Computed values

At the DFT-PBEsol level, a neutral chromium antisite on the niobium site (CrNb) in NbCr (Pm3̄m, no. 221) (32-atom simulation cell) shows an electronic density of states near the Fermi level (within about 0.4 eV) of 0.966 states/eV per atom.